Simulation summary

Ca-Cu-Zn compound CaCu4Zn (space group F-43m)
functional: r2SCAN
K_0: 96 GPa

K2LiLuAs2 (potassium lithium lutetium arsenide) (space group Ibam)
functional: HSE06
calculated bandgap: 1.98 eV

ErCu3O2(SeO3)2Cl (space group Pmmn)
functional: r2SCAN+U
Er 5d PDOS per atom integrated over occupied states: 1.1
normalized first moment of the occupied Er 5d projected density of states about the VBM: -4.39 eV
Cu 3d PDOS per atom integrated over occupied states: 9.2
normalized first moment of the occupied Cu 3d projected density of states about the VBM: -3.57 eV
Se 4p PDOS per atom integrated over occupied states: 2.1
normalized first moment of the occupied Se 4p projected density of states about the VBM: -5.89 eV

Ru-Ir-Ga compound RuIr5Ga4 (space group P4/mmm)
functional: r2SCAN
density of states at the Fermi energy including spin-orbit interaction: 0.47 per eV per atom

Ag-In-Sn compound AgInSn2 (space group R3m)
functional: r2SCAN
bare conduction-electron plasma energy E_p: 7.29 eV
minimum unscreened plasma energy over polarizations: 6.66 eV
first (lowest) plasmon energy: 11.69 eV
localized surface plasmon resonance quality factor −ε_1/ε_2 at 633 nm: 1.1
solar absorptivity of the opaque material: 22 %
luminous transmittance T_lum for a 10 nm thin film: 22 %

potassium fluoroboratoberyllate (space group R-3c)
functional: r2SCAN
zz component of the K electric-field-gradient tensor in its principal axis system: 2.86 ×10²¹ V/m²
quadrupole asymmetry parameter for potassium: 0.00
absolute value of the nuclear quadrupole coupling constant of potassium: 4.18 MHz
highest K NQR frequency: 2.09 MHz
zz component of the Be electric-field-gradient tensor in its principal axis system: -0.187 ×10²¹ V/m²
quadrupole asymmetry parameter for beryllium: 0.00

Y-Pd-Ga compound YPd4Ga8 (space group I4/mmm)
functional: r2SCAN
calculated bandgap: 0.00 eV

Ca-Ag-Ga compound CaAg2Ga5 (space group Immm)
functional: r2SCAN
N(E_F): 0.25 per eV per atom

CaLa2GaO (calcium lanthanum gallium oxide) (space group P4/mmm)
functional: r2SCAN
ΔH_f: -1.51 eV per atom

Cs6CdCl8 (space group Fm-3m)
functional: r2SCAN+rVV10
energy spacing of the two uppermost valence bands: 0.00 eV

SrAg2P4O12 (space group P4/nbm)
functional: r2SCAN
hole effective mass m_h* in the (001) plane: 3.9 m_0
m_h* (∥ c): 2.3 m_0

RbCo2SbCl8 (space group R-3)
functional: r2SCAN+U+rVV10 shifted to the HSE06 gap
static index of refraction (electronic only): 1.93
ion-clamped dielectric constant: 3.71
n(589 nm): 2.00
birefringence in the long-wavelength limit: 0.020
optical anisotropy Δn (589 nm): 0.024
Abbe's number: 17

Ta-Mo-Pd compound Ta6MoPd (space group I4/mmm)
functional: r2SCAN
zz component of the Mo electric-field-gradient tensor in its principal axis system: -16.2 ×10²¹ V/m²
quadrupole asymmetry parameter for molybdenum: 0.00
absolute value of the nuclear quadrupole coupling constant of molybdenum: 8.63 MHz
highest Mo NQR frequency: 2.59 MHz
zz component of the Pd electric-field-gradient tensor in its principal axis system: -2.18 ×10²¹ V/m²
quadrupole asymmetry parameter for palladium: 0.00

Y-Hf-Ir-Ga compound Y2HfIr4Ga3 (space group P-4m2)
functional: r2SCAN
real dielectric function ε_1(633 nm): 2.4
imaginary part of the dielectric function at 633 nm: 17

La2CoGeO6 (space group P21/c)
functional: r2SCAN+U
zz component of the La electric-field-gradient tensor in its principal axis system: -11.0 ×10²¹ V/m²
quadrupole asymmetry parameter for lanthanum: 0.26
absolute value of the nuclear quadrupole coupling constant of lanthanum: 54.8 MHz
highest La NQR frequency: 11.7 MHz
zz component of the Co electric-field-gradient tensor in its principal axis system: 10.2 ×10²¹ V/m²
quadrupole asymmetry parameter for cobalt: 0.16

CrNbVO6 (space group P42nm)
functional: r2SCAN+U
valence-band effective DOS at room temperature: 6.1e+20 per cm³
energy offset ΔE to the next same-spin valence band: 0.00 eV
energy separation between the spin-up and spin-down valence-band maxima: 0.75 eV

Sr-In-Sn compound SrIn3Sn (space group Cmcm)
functional: r2SCAN
Sr 4d PDOS at E_F (states/eV/Sr atom): 0.17
In 5s PDOS at E_F (states/eV/In atom): 0.085
In 5p PDOS at E_F (states/eV/In atom): 0.21
Sn 5s PDOS at E_F (states/eV/Sn atom): 0.085
Sn 5p PDOS at E_F (states/eV/Sn atom): 0.19

BiMgInCl6 (bismuth magnesium indium chloride) (space group P-31c)
functional: HSE06
calculated minimum vertical gap between the valence and conduction bands: 3.69 eV
bandgap calculated with spin–orbit coupling (SOC): 2.61 eV
calculated direct gap E_g,dir with spin-orbit coupling included: 2.63 eV

MgBeB14 (magnesium beryllium boride) (space group Imma)
functional: r2SCAN
average volume per atom: 7.4 Å³/atom

Ni-Rh compound Ni2Rh3 (space group C2/m)
functional: r2SCAN
worst-axis ρ_0λ: 7.60 ×10⁻¹⁶ Ω m²
charge-current spin polarization P_j: -48 %

K3Na3PbCl8 (space group R-3m)
functional: r2SCAN+rVV10
average net Bader charge per K atom: 0.85 e
average net Bader charge per Na atom: 0.89 e
average net Bader charge per Pb atom: 1.27 e
average net Bader charge per Cl atom: -0.81 e

Cs2PaBr5F (space group I4mm)
functional: HSE06
calculated bandgap: 3.32 eV

NiTiTeO6 (space group P-31c)
functional: r2SCAN+U
m_e*: 1.30 m_0

YIr4B4 (yttrium iridium boride) (space group P42/n)
functional: r2SCAN
mean atoms-in-molecules (AIM) basin volume for Y: 14.6 Å^3
mean atoms-in-molecules (AIM) basin volume for Ir: 17.8 Å^3
mean atoms-in-molecules (AIM) basin volume for B: 7.2 Å^3